Computed values

HSE run on rock-salt gallium telluride (space group Fm-3m, No. 225), +0.75% biaxial strain in the (001) plane finished: lowest ω_opt(Γ) (< 0 if imaginary) = 56.63 cm-1
HSE run on CdHgS4Zn2 (space group R3m, No. 160) finished: lowest ω_opt(Γ) (< 0 if imaginary) = 30.05 cm-1
HSE06+D3(BJ) run on ZrTe (zirconium monotelluride) (space group P4/nmm, No. 129), +2.4% biaxial strain in the (001) plane finished: computed band gap Eg = 0.00 eV
LDA run on Be2Mg2Se3Te (space group R3m), +2% uniaxial strain along [1-100] finished: volume = 22.4 A^3/atom
r²SCAN run on InN4ScY2 (space group Cmmm, No. 65) finished: electron effective mass = 0.31 m_0
HSEsol run on Cd2GeTe4 (space group I-4, No. 82), on the lattice of Hg2GeTe4 finished: computed band gap Eg = 1.29 eV
GGA-PBEsol run on La5C (space group R-3m) finished: volumetric mass density = 6.434 g/cc, nearest-neighbor distance averaged over all atoms = 3.051 angstrom, lattice constant a = 3.645 angstrom, c-axis lattice parameter = 47.55 angstrom, La-site bond distance averaged over the first neighbor shell = 3.538 angstrom
HISS+SOC run on Sc2Y (space group R-3m, No. 166) finished: computed band gap Eg = 0.00 eV
HSE run on AgAuCs2Te2 (space group P-6m2, No. 187), +0.5% uniaxial strain along [0001] finished: computed minimum direct band gap = 0.287 eV, total energy per atom referenced to zero strain = 0.090 meV per atom, uniaxial stress σ (positive in tension) = 0.156 GPa
r²SCAN run on HgSe (mercury selenide) (space group R3m, No. 160), on the lattice of CdSe finished: nearest-neighbor distance averaged over all atoms = 2.655 angstrom, mean Hg-site bond distance (CN = 4) = 2.656 angstrom
r2SCAN+D3(BJ) run on Au4H4SeS3 (space group Cm), -2.4% biaxial strain in the (100) plane finished: lattice constant a = 12.24 angstrom, unit-cell edge length b = 6.854 angstrom, c-axis lattice parameter = 6.057 angstrom, volumetric mass density = 7.244 g/cc, nearest-neighbor distance averaged over all atoms = 1.696 angstrom, shortest center-to-vertex distance in the Au coordination polyhedron = 2.310 angstrom
PET-OMAD-S (machine-learned potential) run on La2Ag2O5 (space group C2/m), at 8 GPa (remark: without LO-TO splitting) finished: highest-frequency Γ mode without LO–TO splitting = 561 cm-1